Q: What does GW (G₀W₀@LDA) give for tetragonal BaTiO3 [P4mm] (-0.5% biaxial strain in the (001) plane)?
A: The calculated smallest direct gap is 3.896 eV.
Measurements on unstrained BaTiO3 (tetragonal, P4mm) find a smallest direct gap of 3.05 eV (single crystal, 298 K, from k^2 extrapolation, optical absorption edge).

Task: estimate the PBEsol+U result for sodium copper iodide (Na3CuI4) [R-3m, No. 166] (at 2 GPa).
Answer: calculated smallest direct gap 2.919 eV

Q: What does DFT (PBEsol) give for magnesium mercury zinc oxide (MgHgZn2O4) [P3m1, No. 156] ([0001], [1-100] shear strain component = +6.75%)?
A: The calculated smallest direct gap is 0.148 eV.

Task: estimate the HSE06@PBE result for GaB5N4P2 [Cm, No. 8].
Answer: calculated smallest direct gap 2.427 eV

Task: estimate the HSEsol result for CsBiSeTe [Pmm2, No. 25].
Answer: calculated smallest direct gap 1.051 eV

Task: estimate the LAK result for Al4P3Sb [Cm] (+3.6% shear strain between [010] and [001]).
Answer: calculated smallest direct gap 1.333 eV

Q: What does HSE06@PBE give for LuInGa2O6 [R3] (+1.6% biaxial strain in the (0001) plane)?
A: The calculated smallest direct gap is 4.162 eV.

Task: estimate the DFT (PBEsol) result for Zn4SSeTe2 [P3m1].
Answer: calculated smallest direct gap 0.447 eV

Task: estimate the hybrid DFT (HSE06) result for Tl2SnSe3 [P-1].
Answer: calculated smallest direct gap 1.359 eV
In the lab, Tl2SnSe3 (Pnma) shows a band gap of 1.3 eV.

Q: What does GW (G₀W₀@PBEsol) give for ZrSiO4 (zirconium silicate) [F-43m, No. 216] ((110) in-plane biaxial strain of -1.5%, no out-of-plane cell relaxation)?
A: The calculated smallest direct gap is 7.218 eV.

Task: estimate the DFT (PBEsol) result for alpha-CsCl [Pm-3m] (+0.75% biaxial strain in the (110) plane).
Answer: calculated smallest direct gap 4.772 eV
As measured, unstrained CsCl (Pm-3m) has a band gap of 8.4 eV (approximate, exciton absorption not clearly separated, optical absorption).

Q: What does TPSS give for ordered In1.5Ga0.5O3 [R3, No. 146]?
A: The calculated smallest direct gap is 1.329 eV.